First-principles data

* (110)-oriented MgYAuCu surface [F-43m], 7.1 Å thick film: DFT-r2SCAN (remark: doubtful) N(E) within ~0.2 eV of EF 0.492 states/eV per atom
* SrPdZnGe2 [I-4m2], (100) surface, 6.4 Å film: DFT-r2SCAN (remark: doubtful) N(E) within ~0.2 eV of EF 0.451 states/eV per atom
* (110)-oriented Sc3BC3 surface [P4/mmm], 7.0 Å thick film: DFT (LDA) N(E) within ~0.2 eV of EF 0.211 states/eV per atom
* BaCuGa2 [Cmcm], (001) surface, 14.2 Å film: r²SCAN+D3(BJ)-ATM (remark: doubtful) N(E) within ~0.2 eV of EF 0.443 states/eV per atom
* (10-10)-oriented FeIrGa surface [P-62m], 10.3 Å thick film: DFT-r2SCAN N(E) within ~0.2 eV of EF 0.550 states/eV per atom, electron spin polarization in an energy window around EF -24.65 %, largest local spin magnetic moment μ_spin 3.299 μB
* (110)-oriented ZrPdNiSn surface [F-43m], 4.5 Å thick film: vdW-DF3-opt2 N(E) within ~0.2 eV of EF 0.870 states/eV per atom
* Ta5Sn [Cmmm]: DFT-PBEsol N(E) within ~0.2 eV of EF 0.718 states/eV per atom, G_VRH 67.00 GPa, Young's modulus (Voigt–Reuss–Hill average) 180.4 GPa, Hill-averaged Poisson ratio 0.346, longitudinal wave velocity of the polycrystalline aggregate 4.267 km s⁻¹, polycrystalline transverse sound velocity 2.068 km s⁻¹
* (001)-oriented MgPd2As surface [Cmcm], 7.2 Å thick film: DFT-PBEsol N(E) within ~0.2 eV of EF 0.608 states/eV per atom
* (110)-oriented TiTa2 surface [I4/mmm], 13.9 Å thick film: TASK N(E) within ~0.2 eV of EF 1.393 states/eV per atom
* (110)-oriented La8Ag2Al surface [C2/m], 9.8 Å thick film: DFT-PBEsol N(E) within ~0.2 eV of EF 1.366 states/eV per atom
* V3Cu [Cmmm], (010) surface, 9.7 Å film: r²SCAN+D3(BJ) N(E) within ~0.2 eV of EF 0.978 states/eV per atom
* Zr4CoAg [P4/mmm]: vdW-DF-C09 N(E) within ~0.2 eV of EF 0.753 states/eV per atom, largest local spin magnetic moment μ_spin 0.000 μB
* Ni2Au3CuSn6 [P-31m], (11-20) surface, 7.2 Å film: DFT-PBEsol N(E) within ~0.2 eV of EF 0.521 states/eV per atom
* Y3Au2Ga [P4/mmm], (110) surface, 10.0 Å film: r²SCAN+SOC N(E) within ~0.2 eV of EF 0.609 states/eV per atom
* CsCl-type LaAg [Pm-3m], (110) surface, 13.3 Å film: MS0 N(E) within ~0.2 eV of EF 0.889 states/eV per atom
* (100)-oriented TiAl3-type VPd3 surface, 5.7 Å thick film: DFT-r2SCAN (remark: not the ground state) N(E) within ~0.2 eV of EF 0.844 states/eV per atom, electron spin polarization in an energy window around EF 49.40 %, largest local spin magnetic moment μ_spin 1.940 μB